| compound | symmetry | functional | result |
|---|---|---|---|
| monoclinic NiZr2Se4 | Cm | r2SCAN meta-GGA | mean Ni Bader volume 13.4 Å3; mean Zr Bader volume 13.6 Å3; mean Se Bader volume 28.3 Å3 |
| tetragonal Y2Ir4ZnSn3 | P-4m2 | r2SCAN meta-GGA | mean Y Bader volume 16.2 Å3; mean Ir Bader volume 24.9 Å3; mean Zn Bader volume 13.8 Å3; mean Sn Bader volume 18.7 Å3 |
| rhombohedral LaPd4CuSb2 | R-3m | r2SCAN meta-GGA | mean La Bader volume 22.5 Å3; mean Pd Bader volume 19.2 Å3; mean Cu Bader volume 11.4 Å3; mean Sb Bader volume 21.6 Å3 |
| Zr4WZn3 | P4/mmm | r2SCAN meta-GGA | mean Zr Bader volume 16.2 Å3; mean W Bader volume 24.1 Å3; mean Zn Bader volume 20.0 Å3 |
| BaAuIn2 | Cmcm | r2SCAN meta-GGA | mean Ba Bader volume 29.3 Å3; mean Au Bader volume 28.7 Å3; mean In Bader volume 28.5 Å3 |
| trigonal Rb3ScTa2O8 | P-3m1 | r2SCAN meta-GGA | mean Rb Bader volume 24.9 Å3; mean Sc Bader volume 8.6 Å3; mean Ta Bader volume 11.7 Å3; mean O Bader volume 17.7 Å3 |
| rhombohedral CaZrO3 (calcium zirconium trioxide) | R-3c | r2SCAN meta-GGA | mean Ca Bader volume 12.4 Å3; mean Zr Bader volume 9.9 Å3; mean O Bader volume 14.5 Å3 |
| orthorhombic Cs3IF2 | Immm | r²SCAN+rVV10 | mean Cs Bader volume 38.3 Å3; mean I Bader volume 62.2 Å3; mean F Bader volume 18.8 Å3 |
| orthorhombic Mn6Rh5Pt | Cmmm | r2SCAN meta-GGA | mean Mn Bader volume 10.4 Å3; mean Rh Bader volume 17.6 Å3; mean Pt Bader volume 20.0 Å3 |
| C16H28Co2N2O22P4 | P-1 | r²SCAN+rVV10 | mean N Bader volume 13.3 Å3; mean H Bader volume 3.6 Å3; mean Co Bader volume 9.1 Å3; mean C Bader volume 9.1 Å3; mean P Bader volume 3.5 Å3; mean O Bader volume 16.3 Å3 |
| monoclinic BaPdPtBi2 | P2_1/m | r²SCAN+rVV10 | mean Ba Bader volume 26.7 Å3; mean Pd Bader volume 22.7 Å3; mean Pt Bader volume 27.2 Å3; mean Bi Bader volume 26.7 Å3 |
| orthorhombic Ti4Ru3Cu | Pmmm | r2SCAN meta-GGA | mean Ti Bader volume 9.6 Å3; mean Ru Bader volume 20.3 Å3; mean Cu Bader volume 16.0 Å3 |
| monoclinic CaLaF5 | C2/c | r2SCAN meta-GGA | mean Ca Bader volume 12.6 Å3; mean La Bader volume 17.1 Å3; mean F Bader volume 13.8 Å3 |
| monoclinic CsHgBeF6 | C2 | r2SCAN meta-GGA | mean Cs Bader volume 37.2 Å3; mean Hg Bader volume 16.5 Å3; mean Be Bader volume 1.3 Å3; mean F Bader volume 16.2 Å3 |
| monoclinic Hf2V3Si4 | P2_1/c | r2SCAN meta-GGA | mean Hf Bader volume 13.7 Å3; mean V Bader volume 10.7 Å3; mean Si Bader volume 17.9 Å3 |
| tetragonal BaY2PtO5 | P4/mbm | r2SCAN meta-GGA | mean Ba Bader volume 22.0 Å3; mean Y Bader volume 12.0 Å3; mean Pt Bader volume 18.0 Å3; mean O Bader volume 12.4 Å3 |